Calculations on a sheet of InSbSe3 (on the lattice of BiSbSe3) with optB86b-vdW (remark: doubtful) yield an electron affinity of 5.43 eV.